Computed values

* RhLa₂As₂ (P6₃/mmc), (112̄0)-oriented surface, 6.4 Å film: r²SCAN surface energy 1.2 J/m2
* Pb2O3 (Pnma), (001) surface, 11.7 Å film: SevenNet-l3i5 (machine-learned potential) (remark: doubtful: the cells may differ in a second way, such as a distortion that only some of them made, so their differences needn't come from the stated change) surface energy 0.6 J/m2
* AgAuZrHf (P4mm), (110)-oriented surface, 12.2 Å film: SCAN+rVV10 (remark: doubtful: it includes the strain energy of another functional's geometry) surface energy 1.8 J/m2
* Ni3In (Pm-3m), (311) surface, 6.7 Å film: LDA (remark: doubtful: it includes the strain energy of another functional's geometry) surface energy 2.3 J/m2
* ScIrGa2 (P21/m), (001) surface, 4.8 Å film: BEEF-vdW (remark: doubtful: it includes the strain energy of another functional's geometry) surface energy 1.2 J/m2
* Ni₂Nb (I4/mmm), (001)-oriented surface, 15.6 Å film: MACE-MPA-0 (machine-learned potential) surface energy 2.3 J/m2
* AlCoTi (I4mm), (100)-oriented surface, 7.0 Å film: LDA (remark: doubtful: it includes the strain energy of another functional's geometry) surface energy 2.7 J/m2
* ordered LaGa₀.₅Al₂.₅ (Amm2), (010)-oriented surface, 6.6 Å film: rev-vdW-DF2 (remark: doubtful: it includes the strain energy of another functional's geometry) surface energy 1.4 J/m2
* PdCoV₂ (P4/mmm), (110)-oriented surface, 5.5 Å film: MS-PBEl (remark: doubtful: it includes the strain energy of another functional's geometry) surface energy 2.5 J/m2
* Sn₂GaAu₂ (Cmc2₁), (110)-oriented surface, 8.1 Å film: MS-B86bl (remark: doubtful: it includes the strain energy of another functional's geometry) surface energy 0.5 J/m2
* BeZnS2 (Cm), (010) surface, 7.2 Å film: PBEsol surface energy 0.6 J/m2
* NbTa₂TiC₄ (I4̄m2), (100)-oriented surface, 6.6 Å film: rev-vdW-DF2 (remark: doubtful: it includes the strain energy of another functional's geometry) surface energy 2.0 J/m2
* RuCu2Al3 (P4/mmm), (101) surface, 14.2 Å film: r²SCAN+rVV10 surface energy 2.3 J/m2
* Au₆RuHf₂ (C2/m), (100)-oriented surface, 12.0 Å film: PET-OMat-S (machine-learned potential) surface energy 1.1 J/m2
* B20 nickel monosilicide (P2₁3), (001)-oriented surface, 6.7 Å film: PET-OMat-S (machine-learned potential) surface energy 0.9 J/m2
* Zn₄Ag₄Ba (I4/m), (001)-oriented surface, 9.1 Å film: SG4 (remark: doubtful: it includes the strain energy of another functional's geometry) surface energy 0.9 J/m2
* Zn₅Pd (Amm2), (010)-oriented surface, 7.0 Å film: r²SCAN surface energy 1.1 J/m2
* Pt₂YMgSi₂ (P3̄m1), (112̄0)-oriented surface, 8.4 Å film: r²SCAN surface energy 1.5 J/m2
* Ga₂In₂N₃As (Cm), (010)-oriented surface, 5.1 Å film: PET-OMat-S (machine-learned potential) surface energy 0.7 J/m2
* AlNiPdTi (F4̄3m), (110)-oriented surface, 12.8 Å film: vdW-DF-cx (remark: doubtful: it includes the strain energy of another functional's geometry) surface energy 2.1 J/m2
* NiCs₂Cl₅ (I4mm), (100)-oriented surface, 7.2 Å film: r²SCAN surface energy 0.1 J/m2
* MgCdZn2Se4 (Cm), (010) surface, 6.2 Å film: r²SCAN surface energy 0.5 J/m2
* BiAu (P6₃/mmc), (101̄0)-oriented surface, 11.9 Å film: HSE06 (remark: doubtful: it includes the strain energy of another functional's geometry) surface energy 0.4 J/m2
* BiCa₂S (R3̄m), (112̄0)-oriented surface, 6.0 Å film: HSE06 (remark: doubtful: it includes the strain energy of another functional's geometry) surface energy 0.7 J/m2